crystal	case	functional	remark	result
Si(100)-(2×1), with one Cl on each dimer atom	etch step (*Si)SiCl3 + Cl(g) → *Si• + SiCl4(g) (Cl• breaking the last Si-Si back bond; once the site has reacted with 2 Cl2; Ge in place of one of the site's Si neighbours), 1.18 nm² cell	transition-state theory on RPBE//r2SCAN+rVV10	r2SCAN+rVV10 missed its lab check on barriers; a lower path may exist; includes the strain of a crowded layer; semilocal DFT tends to lower or remove radicals' barriers	log10 of the first-order rate constant in s⁻¹ for reaction of the adsorbed reactant at 25 °C 4.4
hydroxylated (101) surface of α-cristobalite SiO2, 4.9 OH nm⁻², all single silanols	reaction O-H* + SiMe3(OEt) → O-SiMe3* + EtOH (first ligand exchange), cell cross-section 1.63 nm² parallel to the surface	transition-state theory on ωB97M-V//r2SCAN+rVV10 with a CCSD(T) cluster correction	r2SCAN+rVV10 missed its lab check on barriers	log₁₀ of the first-order rate constant for reaction from the adsorbed state, in s⁻¹, at 100 °C -6.5; log₁₀ of the first-order rate constant for reaction from the adsorbed state, in s⁻¹, at 200 °C -2.8; log₁₀ of the first-order rate constant for reaction from the adsorbed state, in s⁻¹, at 300 °C -0.3; log₁₀ of the first-order rate constant for reaction from the adsorbed state, in s⁻¹, at 400 °C 1.4
hydroxylated α-Al2O3(0001), with 15.3 bridging OH per nm²	reaction O-H* + O-InMe2* → (O)2InMe* + CH4 (later ligand exchange; following O-H* + InMe3 → O-InMe2* + CH4; the grafted In is bonded to one O and one OH of the surface), 1.37 nm² cell	transition-state theory on HSE06-D3(BJ)//r2SCAN+rVV10	r2SCAN+rVV10 missed its lab check on barriers	log10 k (k in s⁻¹) at 100 °C 1.4; log10 k (k in s⁻¹) at 200 °C 3.9; log10 k (k in s⁻¹) at 300 °C 5.4; log10 k (k in s⁻¹) at 400 °C 6.6
otherwise clean silicon (001) surface with (2×1) terraces separated by rebonded SB steps	reaction CH3* + H* → CH4(g) (recombinative desorption) at two neighbouring rebonded atoms at a step's foot (Si-CH3 and Ge-H), cell cross-section 4.73 nm² parallel to the surface	transition-state theory on rev-vdW-DF2//r2SCAN+rVV10	r2SCAN+rVV10 missed its lab check on barriers; its electronic state is in doubt; the steps were kept buckled, though a level form with spins is lower in some methods	log10 k (k in s⁻¹) at 400 °C -4.7; log10 k (k in s⁻¹) at 600 °C -0.6; log10 k (k in s⁻¹) at 800 °C 2.0; log10 k (k in s⁻¹) at 1000 °C 3.8
clean Si(001)-(2×1) surface	reaction Si2H6(g) → Si2H5* + H* (dissociative adsorption; Si2H5 goes to the P atom and H to the Si atom) at the two atoms of one dimer (bare Si and bare P), cell cross-section 2.36 nm² parallel to the surface	transition-state theory on rev-vdW-DF2//r2SCAN+rVV10	r2SCAN+rVV10 missed its lab check on barriers	log₁₀ of the first-order rate constant for reaction from the adsorbed state, in s⁻¹, at 800 °C 9.6; log₁₀ of the first-order rate constant for reaction from the adsorbed state, in s⁻¹, at 1000 °C 10.0
β-Si3N4(0001) with 6.0 surface NH2 and 6.0 surface NH species per square nanometre	reaction N-Ta(NMe2)4* + NH3 → N-Ta(NH2)(NMe2)3* + HNMe2 (co-reactant's ligand exchange; following N-H* + Ta(NMe2)5 → N-Ta(NMe2)4* + HNMe2; the grafted Ta is bonded to one NH of the surface), cell cross-section 1.50 nm² parallel to the surface	transition-state theory on HSE06-D3(BJ)//r2SCAN+rVV10	r2SCAN+rVV10 missed its lab check on barriers	log₁₀ of the first-order rate constant for reaction from the adsorbed state, in s⁻¹, at 300 °C 3.3; log₁₀ of the first-order rate constant for reaction from the adsorbed state, in s⁻¹, at 400 °C 4.4
clean Si(001)-2×1 with one C atom at the nearest top-layer site of the same type, not bonded to the site	reaction AsH3(g) → AsH2* + H* (dissociative adsorption) at the two atoms of one dimer (bare Si and bare Si), cell cross-section 2.36 nm² parallel to the surface	transition-state theory on RPBE//r2SCAN+rVV10	r2SCAN+rVV10 missed its lab check on barriers	log₁₀ of the first-order rate constant for reaction from the adsorbed state, in s⁻¹, at 800 °C 10.5; log₁₀ of the first-order rate constant for reaction from the adsorbed state, in s⁻¹, at 1000 °C 10.9
hydroxylated m-HfO2(-111) (2.3 terminal OH nm⁻², 2.3 bridging OH nm⁻²)	reaction O-H* + Si(nPr)(OMe)3 → O-Si(nPr)(OMe)2* + MeOH (first ligand exchange), cell cross-section 1.31 nm² parallel to the surface	transition-state theory on rev-vdW-DF2//r2SCAN+rVV10	r2SCAN+rVV10 missed its lab check on barriers; a lower path may exist	log₁₀ of the first-order rate constant for reaction from the adsorbed state, in s⁻¹, at 100 °C 5.6; log₁₀ of the first-order rate constant for reaction from the adsorbed state, in s⁻¹, at 200 °C 7.2; log₁₀ of the first-order rate constant for reaction from the adsorbed state, in s⁻¹, at 300 °C 8.2; log₁₀ of the first-order rate constant for reaction from the adsorbed state, in s⁻¹, at 400 °C 9.0